Computed values

S_C in 3C-SiC (charge +2, no free-carrier scattering) was studied in r2SCAN + T-matrix and Boltzmann transport (remark: this method missed its lab check on dopants that give free carriers; the defect's scattering is probably a little low; may not be converged in the phonon mesh), where its phonon thermal conductivity at room temperature and a defect density of 1 × 10¹⁷ cm⁻³ equals 504 W/mK, its κ_ph (T = 300 K, n_def = 1 × 10¹⁸ cm⁻³) equals 498 W/mK, its κ_ph (T = 300 K, n_def = 1 × 10¹⁹ cm⁻³) equals 453 W/mK, its lattice thermal conductivity κ_L (300 K, 1e20 defects/cm³) equals 319 W/mK and its κ_ph (T = 300 K, n_def = 1 × 10²¹ cm⁻³) equals 172 W/mK.